According to hybrid DFT (HSE06), the (100) surface of LaZnPO [P4/nmm] (8.0 Å film) has an average nearest-neighbour interatomic distance of 2.329 angstrom, a slab thickness between the outermost nuclei of 6.032 angstrom and a minimum interatomic distance of 2.234 angstrom. At the DFT (r2SCAN) level, a (101)-oriented surface of Sn₄PtIr [P4/mmm] (3.7-Å-thick slab) shows an average nearest-neighbour interatomic distance of 2.721 angstrom, a slab thickness between the outermost nuclei of 1.650 angstrom and a minimum interatomic distance of 2.702 angstrom. According to DFT (PBEsol), a (110)-oriented surface of holmium phosphate [I4₁/amd] (4.9-Å-thick slab) has an average nearest-neighbour interatomic distance of 1.668 angstrom, a slab thickness between the outermost nuclei of 4.256 angstrom and a minimum interatomic distance of 1.533 angstrom. According to DFT (r2SCAN), a (001)-oriented surface of AlSr₂O₄ [I4/mmm] (12.4-Å-thick slab) has an average nearest-neighbour interatomic distance of 2.092 angstrom, a slab thickness between the outermost nuclei of 10.11 angstrom and a minimum interatomic distance of 1.893 angstrom. According to DFT (r2SCAN), a (100)-oriented surface of RuCr₄ [I4/m] (9.6-Å-thick slab) has an average nearest-neighbour interatomic distance of 2.380 angstrom, a slab thickness between the outermost nuclei of 8.521 angstrom and a minimum interatomic distance of 2.277 angstrom. According to DFT (r2SCAN), a (100)-oriented surface of Cu₄Pd₄Pt [I4/mmm] (8.0-Å-thick slab) has an average nearest-neighbour interatomic distance of 2.566 angstrom, a slab thickness between the outermost nuclei of 6.750 angstrom and a minimum interatomic distance of 2.528 angstrom. According to DFT (PBEsol), a (100) film of In₃Au (roughly 10 Å in thickness, outermost In sites occupied by Ag) has an average nearest-neighbour interatomic distance of 2.737 angstrom and a separation of the outermost nuclei along the surface normal of 8.890 angstrom. At the DFT (r2SCAN) level, a (100)-oriented surface of AuRuTa [I4mm] (13.2-Å-thick slab) shows an average nearest-neighbour interatomic distance of 2.604 angstrom, a slab thickness between the outermost nuclei of 11.86 angstrom and a minimum interatomic distance of 2.412 angstrom. According to DFT (r2SCAN), a (101̄0)-oriented surface of Al₃Ni₂PdHf₃ [P6̄2m] (12.0-Å-thick slab) has an average nearest-neighbour interatomic distance of 2.558 angstrom, a slab thickness between the outermost nuclei of 10.64 angstrom and a minimum interatomic distance of 2.503 angstrom. At the DFT (r2SCAN) level, a (001)-oriented surface of IrScO₄ [P2₁/c] (3.5-Å-thick slab) shows an average nearest-neighbour interatomic distance of 1.883 angstrom, a slab thickness between the outermost nuclei of 2.900 angstrom and a minimum interatomic distance of 1.810 angstrom. According to DFT (r2SCAN), a (100)-oriented surface of Mo₅Sc [C2/m] (19.1-Å-thick slab) has an average nearest-neighbour interatomic distance of 2.641 angstrom, a slab thickness between the outermost nuclei of 17.71 angstrom and a minimum interatomic distance of 2.261 angstrom. According to DFT (PBEsol), a (010) film of Ir₂Ta (roughly 12 Å in thickness, outermost Ir sites occupied by Co) has an average nearest-neighbour interatomic distance of 2.637 angstrom, a separation of the outermost nuclei along the surface normal of 9.633 angstrom and a distance from a substituted site to the nearest host atom in the film of 2.571 angstrom. At the hybrid DFT (HSE06) level, a (010)-oriented surface of Ag₂SiTe₃ [Cmc2₁] (11.4-Å-thick slab) shows an average nearest-neighbour interatomic distance of 2.568 angstrom, a slab thickness between the outermost nuclei of 9.651 angstrom and a minimum interatomic distance of 2.393 angstrom. At the DFT (PBEsol) level, a (110)-oriented surface of InCoTiHf [P4mm] (4.2-Å-thick slab) shows an average nearest-neighbour interatomic distance of 2.528 angstrom, a slab thickness between the outermost nuclei of 2.237 angstrom and a minimum interatomic distance of 2.288 angstrom. According to DFT (r2SCAN), a (010)-oriented surface of ZnRhCa [Pnma] (13.1-Å-thick slab) has an average nearest-neighbour interatomic distance of 2.639 angstrom, a slab thickness between the outermost nuclei of 11.13 angstrom and a minimum interatomic distance of 2.429 angstrom. According to DFT (r2SCAN), the (110) surface of FeN4 [P-1] (7.1 Å film) has an average nearest-neighbour interatomic distance of 1.428 angstrom, a slab thickness between the outermost nuclei of 6.249 angstrom and a minimum interatomic distance of 1.272 angstrom. According to DFT (r2SCAN), a (101̄0)-oriented surface of InAuLu [P6̄2m] (13.3-Å-thick slab) has an average nearest-neighbour interatomic distance of 2.863 angstrom, a slab thickness between the outermost nuclei of 11.78 angstrom and a minimum interatomic distance of 2.805 angstrom. At the DFT (PBEsol) level, a (110)-oriented surface of Al₂Au₈Mg [C2/m] (7.7-Å-thick slab) shows an average nearest-neighbour interatomic distance of 2.582 angstrom, a slab thickness between the outermost nuclei of 6.968 angstrom and a minimum interatomic distance of 2.519 angstrom. At the DFT (PBEsol) level, a (001)-oriented surface of InCo₈ [I4/mmm] (5.3-Å-thick slab) shows an average nearest-neighbour interatomic distance of 2.381 angstrom, a slab thickness between the outermost nuclei of 4.309 angstrom and a minimum interatomic distance of 2.336 angstrom. At the DFT (r2SCAN) level, the (110) surface of Fe2Pt4Ni3 [C2/m] (10.2 Å film) shows an average nearest-neighbour interatomic distance of 2.515 angstrom, a slab thickness between the outermost nuclei of 8.912 angstrom and a minimum interatomic distance of 2.436 angstrom. At the DFT (r2SCAN) level, a (112̄0)-oriented surface of Al₅CuNi₂ [R3m] (5.6-Å-thick slab) shows an average nearest-neighbour interatomic distance of 2.420 angstrom, a slab thickness between the outermost nuclei of 4.348 angstrom and a minimum interatomic distance of 2.298 angstrom. At the DFT (r2SCAN) level, a (101̄0)-oriented surface of α2-trititanium aluminide (9.9-Å-thick slab) shows an average nearest-neighbour interatomic distance of 2.741 angstrom, a slab thickness between the outermost nuclei of 8.140 angstrom and a minimum interatomic distance of 2.683 angstrom. According to DFT (r2SCAN), a (001)-oriented surface of HgPd [P2₁3] (5.2-Å-thick slab) has an average nearest-neighbour interatomic distance of 2.676 angstrom, a slab thickness between the outermost nuclei of 3.298 angstrom and a minimum interatomic distance of 2.676 angstrom. According to DFT (r2SCAN), a (112̄0)-oriented surface of Au₂Sr₂PAs [P6̄m2] (8.8-Å-thick slab) has an average nearest-neighbour interatomic distance of 2.665 angstrom, a slab thickness between the outermost nuclei of 7.143 angstrom and a minimum interatomic distance of 2.391 angstrom.